crystal & system & method & remark & initial-state Ga 1s core-level binding energy shift relative to the Ga average in the defect-free film [eV] & initial-state Ga 1s core-level binding energy shift relative to the same atom in the defect-free structure [eV] \\
\hline
amorphous InGaZnO4 & Ga atom (with a share of the trapped electrons; neighbours O at 1.94, 1.94, 1.96 and 2.03 Å; nearest metal Ga at 2.49 Å; 2.66 Å from the defect) at an O vacancy holding one H (charge -1; as H on metal; the missing O was bonded to 2 Ga and 1 Zn; nearest metals Ga at 1.9 Å, Zn at 2.1 Å, Ga at 2.7 Å, Ga at 3.1 Å and Zn at 3.4 Å) & DFT-r2SCAN & not checked against measurements; a learned potential made the glass; it may ionize in a larger cell; metals trap two of the electrons, and in HSE06 such forms are almost never as stable as charge +1; without the cell's charged background, about 0.2 eV higher per unit of positive charge; with the core hole its sign may differ & -0.10 & -0.26 \\